Computed values

compound	symmetry	case	theory	remark	activation energy of diffusion at a fixed vacancy concentration [eV]
tetragonal WSi2 (tungsten silicide)	I4/mmm, #139	vacancy-mediated Cu diffusion, replacing tungsten, with a tungsten-site vacancy as its partner	r2SCAN	this method missed its lab check; may not be converged with the cell's size; an upper bound	6.75
cubic HfN (hafnium mononitride)	Fm-3m, #225	vacancy-mediated Si diffusion, replacing nitrogen, with a nitrogen-site vacancy as its partner	optB86b-vdW on r²SCAN geometries	the same calculation in r2SCAN missed its lab check	3.32
Al3Sc	Pm-3m	Pd migration by the vacancy mechanism, on Al's site, paired with a vacancy of Al	optB86b-vdW on r²SCAN geometries	the same calculation in r2SCAN missed its lab check	1.42
Mo2N	I41/amd	Al migration by the vacancy mechanism, on Mo's site, paired with a vacancy of Mo	RPBE on r²SCAN geometries	the same calculation in r2SCAN missed its lab check; the host's order may not be its lowest; the perfect host can distort, which makes this less sure; the ideal crystal is unstable in this method; may not be converged with the cell's size	2.61
orthorhombic NiSi (nickel monosilicide)	Pnma, #62	vacancy-mediated Al diffusion, substitutional on the Si site, paired with a Si vacancy, b < a < c setting	RPBE on r²SCAN geometries	the same calculation in r2SCAN missed its lab check; an upper bound	1.39
cubic TiC (titanium monocarbide)	Fm-3m, #225	vacancy-mediated Co diffusion, replacing titanium, with a titanium-site vacancy as its partner	optB86b-vdW on r²SCAN geometries	the same calculation in r2SCAN missed its lab check; an upper bound; a lower path may be missing	4.57
hexagonal TaN (tantalum mononitride)	P-6m2, #187	vacancy-mediated Co diffusion, replacing tantalum, with a tantalum-site vacancy as its partner	RPBE on r²SCAN geometries	the same calculation in r2SCAN missed its lab check	2.32
cubic NiAl (nickel monoaluminide)	Pm-3m, #221	vacancy-mediated Mn diffusion, replacing aluminum, with an aluminum-site vacancy as its partner	optB86b-vdW on r²SCAN geometries	the same calculation in r2SCAN missed its lab check	2.08
hexagonal Ti5Si3 (pentatitanium trisilicide)	P6_3/mcm, #193	vacancy-mediated W diffusion, replacing titanium, with a titanium-site vacancy as its partner	r2SCAN	this method missed its lab check	3.15
cubic ZrN (zirconium mononitride)	Fm-3m, #225	vacancy-mediated Cu diffusion, replacing zirconium, with a zirconium-site vacancy as its partner	optB86b-vdW on r²SCAN geometries	the same calculation in r2SCAN missed its lab check	2.89
tetragonal MoSi2 (moly disilicide)	I4/mmm, #139	vacancy-mediated Ag diffusion, replacing molybdenum, with a molybdenum-site vacancy as its partner	PBEsol on r²SCAN geometries	the same calculation in r2SCAN missed its lab check; may not be converged with the cell's size; an upper bound	6.05
tetragonal TiAl3 (titanium trialuminide)	I4/mmm, #139	vacancy-mediated Hf diffusion, replacing aluminum, with an aluminum-site vacancy as its partner	PBEsol on r²SCAN geometries	the same calculation in r2SCAN missed its lab check; an upper bound	0.96
ZrC	Fm-3m	Ru migration by the vacancy mechanism, on Zr's site, paired with a vacancy of Zr	RPBE on r²SCAN geometries	the same calculation in r2SCAN missed its lab check; a lower resting form isn't counted; a lower path may be missing	2.41
V2N	P-31m	W migration by the vacancy mechanism, on V's site, paired with a vacancy of V	r2SCAN	this method missed its lab check; a lower path may be missing	3.15
tetragonal IrO2 (iridium dioxide)	P4_2/mnm, #136	vacancy-mediated Al diffusion, replacing iridium, with an iridium-site vacancy as its partner	RPBE on r²SCAN geometries	the same calculation in r2SCAN missed its lab check	4.12
cubic RuTi	Pm-3m, #221	vacancy-mediated W diffusion, replacing titanium, with a titanium-site vacancy as its partner	r2SCAN	this method missed its lab check	3.48
cubic TiN (titanium mononitride)	Fm-3m, #225	vacancy-mediated Si diffusion, replacing nitrogen, with a nitrogen-site vacancy as its partner	optB86b-vdW on r²SCAN geometries	the same calculation in r2SCAN missed its lab check	2.58
hexagonal Ti2AlN	P6_3/mmc, #194	vacancy-mediated Co diffusion, replacing aluminum, with an aluminum-site vacancy as its partner	r2SCAN	this method missed its lab check	0.85
tetragonal CuAl2 (copper dialuminide)	I4/mcm, #140	vacancy-mediated Mg diffusion, replacing aluminum, with an aluminum-site vacancy as its partner	RPBE on r²SCAN geometries	the same calculation in r2SCAN missed its lab check; an upper bound	0.47
hexagonal WC (tungsten monocarbide)	P-6m2, #187	vacancy-mediated Ni diffusion, replacing carbon, with a carbon-site vacancy as its partner	r2SCAN	this method missed its lab check	2.44
orthorhombic TiSi2 (titanium disilicide)	Fddd, #70	vacancy-mediated In diffusion, on the Si sublattice, in a pair with one Si vacancy, cell setting with a < b < c	PBEsol on r²SCAN geometries	the same calculation in r2SCAN missed its lab check	0.56
tetragonal TiAlN2	I4_1/amd, #141	vacancy-mediated Mn diffusion, alloy with ordered site occupancy, diffusing atom at a N lattice site, forming a pair with a missing N atom	PBEsol on r²SCAN geometries	the same calculation in r2SCAN missed its lab check; a lower path may be missing	2.38
TaC	Fm-3m	Ag migration by the vacancy mechanism, on C's site, paired with a vacancy of C	optB86b-vdW on r²SCAN geometries	the same calculation in r2SCAN missed its lab check	3.17
hexagonal TaSi2 (tantalum disilicide)	P6_222, #180	vacancy-mediated Ge diffusion, replacing silicon, with a silicon-site vacancy as its partner	PBEsol on r²SCAN geometries	the same calculation in r2SCAN missed its lab check	0.69